Simulation summary

Within PBE+D3(BJ), Al2SeS (P-6m2) is found to have a density of 2.984 g/cm³, a nearest-neighbor distance averaged over all atoms of 2.385 Å, an a-axis lattice constant of 3.641 Å and a mean bond length between the Al site and its 4 nearest neighbours of 2.431 Å.
InAl3Sb2As2 (C2) was studied in PBEsol, where its formation enthalpy equals -0.2 eV/atom.
Within LDA, boron monophosphide (Fmm2) is found to have a mean density of states in a window of roughly ±0.2 eV centred on EF of 0.040 states/eV per atom.
Within PBE, rhombohedral potassium hexafluoroarsenate(V) (under uniaxial strain of +3% in the [11-20] direction) is found to have a theoretical direct gap Eg,dir of 4.853 eV.
Ag5FBr4 (I4/mmm) was studied in GFN1-xTB (tight binding) (remark: without LO-TO splitting), where its highest Γ-point phonon frequency equals 251 cm^-1.
Mg2HfSiO6 (R3) (under uniaxial strain of +1.2% in the [0001] direction) was studied in HSE06@PBE, where its theoretical energy gap equals 6.6 eV.
α-silver antimony disulfide (C2/c) (under uniaxial strain of -1.5% in the [001] direction) was studied in r2SCAN, where its E_strain equals 0.622 meV per atom and its uniaxial stress σ (positive in tension) equals -0.545 GPa.
InGaAl2N4 (P3m1) was studied in PBEsol, where its mh* (harmonic average over directions) equals 0.625 mₑ.